Computed values

r²SCAN predicts that BaZnSbH (P3m1) has a hole mass (harmonic mean over directions) of 0.228 m_e.

r²SCAN gives Lu5YO9 (P31m, no. 157) a hole mass (harmonic mean over directions) of 0.955 m_e.

r²SCAN predicts that Mg3Zn2O5 (C2/m, no. 12) (remark: doubtful) has a hole mass (harmonic mean over directions) of 1.007 m_e.

SCAN+rVV10 gives K2ScO6Cl (Fm-3m, no. 225) (remark: doubtful) a hole mass (harmonic mean over directions) of 1.622 m_e.

r²SCAN gives CuAu3I4 (P-43m, no. 215) a hole mass (harmonic mean over directions) of 0.170 m_e and an energy of mixing from CuI and AuI in the F-43m structure of 2.950 meV/atom.

r2SCAN+D3(BJ)-ATM gives HfTi2SiO8 (Cmm2) a hole mass (harmonic mean over directions) of 2.167 m_e.

PBEsol+D3 gives Cs2TeCl4I2 (I4/mmm, no. 139) a hole mass (harmonic mean over directions) of 1.368 m_e and a highest zone-centre vibration of the computed cell of 263.1 cm⁻¹.

OFR2 predicts that Na2SrSiO4 (I-42m, no. 121) has a hole mass (harmonic mean over directions) of 3.608 m_e.

r²SCAN predicts that BaSrAsBr (R3m, no. 160) (remark: doubtful) has a hole mass (harmonic mean over directions) of 1.625 m_e.

TASK gives MgSnN2 (I-42d, no. 122) a hole mass (harmonic mean over directions) of 0.531 m_e.

HISS gives NaRuF6 (R-3, no. 148) (remark: doubtful: it relaxed to a cell whose proportions differ from the given one's by over 8%) a hole mass (harmonic mean over directions) of 5.253 m_e, a shear modulus (Hill average) of 6.09 GPa, a Young's modulus (Hill average) of 12.49 GPa, an elastic constant C11 of 11.83 GPa, an elastic constant C12 of -4.37 GPa and an elastic constant C13 of 3.63 GPa.

PBEsol+D3(BJ) predicts that AgInSnTe2Se2 (P1) has a hole mass (harmonic mean over directions) of 0.183 m_e.